Simulation summary

At the r²SCAN+rVV10 level, a shorted metal-ferroelectric-metal structure of Pca2_1 Hf₀.₅Zr₀.₅O₂(001) with O-terminated RuO₂(100) as top and bottom electrodes (8 cation planes thick, ordered alloy, rutile RuO2 strained to fit the film, abrupt single-domain model, polarization counted from cubic fluorite, with 1 O added for each outermost cation at its top interface, polarized toward the top interface, at the interface that the polarization points away from) (remark: not checked against measurements) shows a surface density of contacts between the film's O and the electrode's Ru of 7.6 per nm², a d_min(O_film–Ru_electrode) of 1.77 Å, a mean separation of film O and electrode Ru atoms in contact across the interface of 1.86 Å, a surface density of contacts between the film's Zr and the electrode's O of 5.0 per nm², a d_min(Zr_film–O_electrode) of 2.12 Å and a mean separation of film Zr and electrode O atoms in contact across the interface of 2.41 Å.
According to r²SCAN+rVV10, a BaTiO₃(001) thin-film capacitor (polar tetragonal P4mm phase) with O-terminated RuO₂(110) electrodes at zero bias (short circuit) (11 cation planes thick, ending in BaO, rutile RuO2 strained to fit the film, single domain, polarity named as it started, at the interface that the polarization points away from) (remark: not checked against measurements; the film didn't stay uniform, so its phase and any polarization are only the starting ones; an interface reacted) has a surface density of contacts between the film's O and the electrode's Ru of 3.8 per nm², a d_min(O_film–Ru_electrode) of 1.88 Å, a mean separation of film O and electrode Ru atoms in contact across the interface of 1.91 Å, a surface density of contacts between the film's Ba and the electrode's O of 12.7 per nm², a d_min(Ba_film–O_electrode) of 2.53 Å and a mean separation of film Ba and electrode O atoms in contact across the interface of 2.82 Å.